Simulation summary

formula, symmetry, functional, magnetization M [μB per atom]
La2Cu17, R-3m, r2SCAN meta-GGA, 0.00
tetragonal Y₃MgH₄, P4/mmm, r2SCAN meta-GGA, 0.00
orthorhombic KCo₂F₆, Imma, r2SCAN+U, 0.11
Mn2CrF6, P-1, r2SCAN+rVV10, 0.00